Computed values

Compound	Symmetry	Method	Calculated electronic band gap [eV]
C2HgN2O2	C2/m	DD-PBE0	4.9